DFT results

crystal; symmetry; functional; bulk modulus K [GPa]
monoclinic YScGe2O7; #5; SevenNet-0+D3(BJ) (machine-learned potential); 123